DFT results

According to MACE-MPA-0 (machine-learned potential), the Vac_Bi^× defect (site 2 of 2) in Bi4 La8 Sb1 Te3 in R-3m (relative to the pure elements, supercell of 32 atoms) has an E_f of 3.28 eV.

According to HSEsol, the rock-salt PuTe(110) surface (6.5 Å slab) has a calculated E_gap of 0.00 eV.

According to TM, the La_i^× defect in Al1 La1 Pd4 in Cmmm (36-site supercell) has a N(E) within ~0.4 eV of E_F of 0.460 states/eV per atom.

At the DFT-HSE06 level, the (110) surface of Mg2Zn3Ga4 in Fmmm (6.6 Å film) shows a calculated E_gap of 0.00 eV.